First-principles data

r2SCAN+rVV10 gives a surface Al atom (bonded to 6 Ru and 4 Al, and to Br of the adsorbate; 0.1 Å below the adsorbate-free surface's top heavy atom; one of 2 alike) beside reacted SiBr4 (split into BrSi (on Ru), 2 × Br (on Al and Ru) and Br (on Ru)) on clean RuAl(110) slab (surface coverage 1.00 nm⁻²) (remark: other products may be lower) a shortest Al-Ru bond distance of 2.50 Å, a d_max(Al–Ru) of 2.61 Å, a smallest bond length d(Al–Al) of 2.89 Å, a longest Al–Al bond length of 2.97 Å and an Al–Br(ads) bond length of 2.71 Å.